Crystal; Space group; Case; Method; Remark; Result; experiment
α-Zr; P63/mmc; -; DFT (PBEsol); -; "lattice parameter a 3.184 angstrom; lattice constant c 5.118 angstrom; ρ 6.744 g/cc; mean NN distance 3.151 angstrom"; a = 3.23, c = 5.15 Å (α, hcp, phase stable below 840 C), density = 6500 kg/m³ (343 K)
Ge₃NaP₃; Pmc2₁; -; PBE+D3; doubtful; orientationally averaged effective hole mass (harmonic average) 0.615 m0; -
Cd₅Te₆Zn; R3; -; WC; -; average volume per atom 33.4 Å^3/atom; -
SbGa5P3As3; P3m1; at 4.5 GPa; GFN1-xTB (tight binding); -; average volume per atom 22.6 Å^3/atom; -